With optB88-vdW, we obtain for a neutral lanthanum vacancy defect (Vac_La) in Cl2 F2 La2 Se1 in R3̄m, rhombohedral (vs. pure elements, 28 atoms/cell) (remark: doubtful: it includes the strain energy of another functional's geometry) a defect formation enthalpy ΔH_f of 9.7 eV.

Calculations on a neutral Bi-on-Te antisite (next to 3 Bi) in BiInTe3 in P-1 (30-atom cell, from the pure elements) with LDA (remark: doubtful) yield a defect formation enthalpy ΔH_f of 0.8 eV.

Calculations on a neutral copper vacancy defect (Vac_Cu) (site 2 of 11) in Cu11 Sb3 in Pm, monoclinic (supercell of 28 atoms, under copper-rich conditions) with vdW-DF2 (remark: doubtful: it includes the strain energy of another functional's geometry) yield a defect formation enthalpy ΔH_f of -1.0 eV.

With PBEsol, we obtain for a neutral Pb vacancy in BaPbHgO2Br2 in Cm (28-atom cell, from the pure elements) a defect formation enthalpy ΔH_f of 4.6 eV.

With r²SCAN, we obtain for a neutral bismuth-on-cobalt antisite (Bi_Co) in Bi1 Co2 O6 in P3̄1m, trigonal (vs. pure elements, 27 atoms/cell) a defect formation enthalpy ΔH_f of 1.9 eV.

Calculations on a neutral interstitial boron atom (Bᵢ) in Au1 In1 Mg2 in P4/mmm, tetragonal (vs. pure elements, 32 atoms/cell) with optB88-vdW (remark: doubtful: it includes the strain energy of another functional's geometry) yield a defect formation enthalpy ΔH_f of 2.3 eV.

Calculations on a neutral platinum vacancy defect (Vac_Pt) (site 2 of 3) in Ca2 Ga1 Pt4 Zn3 in P4̄m2, tetragonal (vs. pure elements, 30 atoms/cell) with PBEsol yield a defect formation enthalpy ΔH_f of 1.6 eV.

With MS-B86bl, we obtain for a neutral lanthanum-on-magnesium antisite (La_Mg) in Al2 La1 Mg1 Pt4 in R3̄m, rhombohedral (vs. pure elements, 32 atoms/cell) (remark: doubtful: it includes the strain energy of another functional's geometry) a defect formation enthalpy ΔH_f of 2.3 eV.